Computed values

| Compound | Symmetry | System | Theory | ΔH_f of the defect at E_F = E_VBM + E_g/2 in its most favorable growth limit [eV] |
|---|---|---|---|---|
| rhombohedral InPSi8 | R3m | substitutional B on the Si site | the study of a defect (r²SCAN, against HSE06's band edges) | 1.00 |